Simulation summary

BiBr6Rb3 (space group P4_2/m) by r²SCAN+rVV10 -> E_form -1.57 eV per atom
KHg2InO4 (space group C2/m) by r²SCAN -> E_form -1.09 eV per atom
CaMg2Sb2 (space group P-3m1) by r²SCAN+rVV10 -> E_form -0.88 eV per atom
delta-Al3Pd2 by r²SCAN+rVV10 -> E_form -0.79 eV per atom
H3Sc2 (space group Pm-3m) by r²SCAN -> E_form -0.29 eV per atom
Br4RbTl (space group I4_1/a) by r²SCAN -> E_form -1.10 eV per atom
hexagonal yttrium oxysulfide (space group P-3m1) by r²SCAN -> E_form -3.52 eV per atom
CuFNbO3 (space group P-1) by r²SCAN -> E_form -2.29 eV per atom
P5S (space group Imm2) by r²SCAN -> E_form -0.02 eV per atom
Cu2SiSr (space group R-3m) by r²SCAN -> E_form -0.32 eV per atom
KNa2TaO4 (space group P2/c) by r²SCAN -> E_form -2.45 eV per atom
As2O21Tl12V4 (space group P-31m) by r²SCAN -> E_form -1.64 eV per atom
MgCdSn2P4 (space group I-42m) by r²SCAN -> E_form -0.28 eV per atom
CaInN (space group P6_3mc) by r²SCAN+rVV10 -> E_form -0.66 eV per atom
CF5NO (space group Cm) by rev-vdW-DF2 -> E_form -1.38 eV per atom
Li2C3O6(OH)2 (space group C2/m) by r²SCAN+D4 -> E_form -1.47 eV per atom